Q: What does PBEsol ΔSCF on r2SCAN+rVV10 geometries give for a surface Al atom (bonded to 4 O; 1.9 Å below the adsorbate-free surface's top heavy atom) beside the adsorbed product of the step SiCl3* → SiCl2* + Cl* (earlier: Si2Cl6 dissociates at its bond to SiCl3; SiCl3 = trichlorosilyl) on bare, unpassivated (0001) surface of the α polymorph of Al2O3 (coverage 0.73 per nm²) (remark: its lab check passed, but had no case like this; the product may have lower forms)?
A: The Al 2p3/2 CLS relative to the substrate component is 1.09 eV.

Q: What does HSE06 ΔSCF on r2SCAN+rVV10 geometries give for an Al atom (in CH6AlN2; bonded to N and C, and to 2 N of the surface) of the adsorbed product of the step N-AlMe2* + N2H4 → N-AlMe(NHNH2)* + CH4 (earlier: AlMe3 monomer binds at N-H and loses Me as CH4) on AlN(10-10) with one NH2 adsorbed at each top-layer Al site and one H at each top-layer N site (coverage 1.08 per nm²) (remark: not checked against measurements; the product may have lower forms)?
A: The Al 2p3/2 CLS (ref. Al bonded to 3 C in TMAl gas) is -2.07 eV.